silicon, interstitial magnesium, in its lowest form at each charge
functional: DD-r2SCAN
(2+/+) charge transition level above the VBM: 0.85 eV
shift per unit pressure of the (+2/+1) defect level measured from the valence band edge, E_T − E_V: -10 meV/GPa
∂(E_CBM − ε(+2/+1))/∂P: -7 meV/GPa
experimental value: Si (Fd-3m): defect level below the conduction band 108 meV (single crystal, for Mg, interstitial double donor, neutral Mg0 (0/+), optical absorption)

rutile tin dioxide (space group P4₂/mnm, no. 136), interstitial copper
functional: G0W0 from r2SCAN + r2SCAN relaxation energies
remark: a lower state may be missing; less sure for a partly filled d or f shell; the host's gap may be too narrow; a doubtful quasiparticle; not converged with the cell's size; not checked against measurements
(2+/+) charge transition level above the VBM: 3.21 eV

tin atom replacing selenium in a free-standing 1T-PtSe₂ monolayer
functional: r2SCAN+rVV10
remark: such values missed their lab check
(+/0) charge transition level above the VBM: 0.19 eV
(+/0) charge transition level below the CBM: 1.38 eV
(+1/0) transition level referenced to vacuum: -5.76 eV
(0/-) charge transition level above the VBM: 1.04 eV
(0/-) charge transition level below the CBM: 0.53 eV
(0/-1) transition level referenced to vacuum: -4.91 eV

nitrogen substituting for oxygen in amorphous InGaZnO₄ generated with a cooling rate of 3 K/ps, at an O site originally bonded to Ga at 1.85 Å, Zn at 1.97 Å, Zn at 2.14 Å, In at 2.21 Å
functional: r²SCAN
remark: a learned potential made the glass; not checked against measurements, and a related check on crystals missed; one site in one model; includes a lasting rearrangement of the glass
(+/-) charge transition level above the VBM: 0.54 eV

zinc-blende InSb (space group F-43m), Sn on In's site
functional: DD-RSH-CAM + a hydrogenic model with r2SCAN's band mass
remark: an unsure finite-size correction; spin-orbit coupling matters here, and is left out; this method missed its lab check
(+/0) charge transition level above the VBM: 0.44 eV
(+/0) charge transition level below the CBM: 0.00 eV

vacancy at a S site in free-standing monolayer puckered SnS
functional: dielectric-dependent range-separated hybrid r2SCAN
remark: an unsure charge correction; such values missed their lab check
(2+/+) charge transition level above the VBM: 1.11 eV
(2+/+) charge transition level below the CBM: 1.97 eV
(+2/+1) transition level referenced to vacuum: -4.56 eV
(-/2-) charge transition level above the VBM: 2.45 eV
(-/2-) charge transition level below the CBM: 0.63 eV
(-1/-2) transition level referenced to vacuum: -3.22 eV

ordered Ga₀.₁₂₅Al₀.₈₇₅N (space group Cm, no. 8), phosphorus at the aluminum position, an ordered alloy, on the 4b site with 4 N neighbours at a mean 1.89 Å
functional: r2SCAN with HSE06 band edges
remark: the host's gap may be too narrow
(2+/0) charge transition level above the VBM: 4.01 eV
(2+/0) charge transition level below the CBM: 1.22 eV
(0/2-) charge transition level above the VBM: 4.76 eV
(0/2-) charge transition level below the CBM: 0.47 eV

m-hafnium oxide, oxygen vacancy defect, on the O site with 3 Hf neighbours at a mean 2.08 Å, net spin 0 μB at charge +2 and 1 μB at charge +1
functional: HISS
remark: this method missed its lab check
(2+/+) charge transition level above the VBM: 4.25 eV
(2+/+) charge transition level below the CBM: 2.33 eV

diamond (carbon), rhodium on a lattice site, in its lowest form at each charge
functional: HSE
remark: the spin is unsure
(0/-) charge transition level above the VBM: 4.22 eV
shift per unit pressure of the (0/-1) defect level measured from the valence band edge, E_T − E_V: 4 meV/GPa
∂(E_CBM − ε(0/-1))/∂P: 1 meV/GPa

CaF2 (space group Fm-3m), N on F's site
functional: HSE
remark: a charge may not be stable; the carriers may be the host's own; the host's gap may be too narrow
(4+/3+) charge transition level above the VBM: 0.23 eV
(4+/3+) charge transition level below the CBM: 9.21 eV

O adsorbed on free-standing single-layer BiOCl
functional: rev-vdW-DF2
remark: the same atoms are lower as another defect; such values missed their lab check
(0/-) charge transition level above the VBM: 1.66 eV
(0/-) charge transition level below the CBM: 1.09 eV
(0/-1) transition level referenced to vacuum: -6.00 eV
(-/2-) charge transition level above the VBM: 1.63 eV
(-/2-) charge transition level below the CBM: 1.12 eV
(-1/-2) transition level referenced to vacuum: -6.03 eV

aluminum nitride, lithium at the aluminum position paired with oxygen at the nitrogen position, in its lowest form at each charge
functional: HSE
remark: not checked against measurements
(0/-) charge transition level above the VBM: 1.23 eV
shift per unit pressure of the (0/-1) defect level measured from the valence band edge, E_T − E_V: -2 meV/GPa
∂(E_CBM − ε(0/-1))/∂P: 45 meV/GPa

an extra Ir atom in amorphous SiO2, mean over cells' lowest sites
functional: DD-PBE0 on r2SCAN geometries
remark: not checked against measurements; a learned potential made the glass
(+/0) charge transition level above the VBM: 5.31 eV
(0/-) charge transition level above the VBM: 7.50 eV

3R-molybdenum disulfide (space group R3m, no. 160), phosphorus at the molybdenum position
functional: r2SCAN+rVV10 with HSE06 band edges
remark: this method missed its lab check
(0/-) charge transition level above the VBM: 0.36 eV
(0/-) charge transition level below the CBM: 1.07 eV

α-alumina (space group R-3c, no. 167), interstitial ruthenium, in its lowest form at each charge
functional: r²SCAN
remark: not checked against measurements
(2+/+) charge transition level above the VBM: 4.57 eV
shift per unit pressure of the (+2/+1) defect level measured from the valence band edge, E_T − E_V: 4 meV/GPa
∂(E_CBM − ε(+2/+1))/∂P: 46 meV/GPa

Si_S defect in a free-standing 2H-WS₂ monolayer
functional: r2SCAN+rVV10
remark: such values missed their lab check
(-/2-) charge transition level above the VBM: 2.50 eV
(-/2-) charge transition level below the CBM: -0.52 eV
(-1/-2) transition level referenced to vacuum: -3.46 eV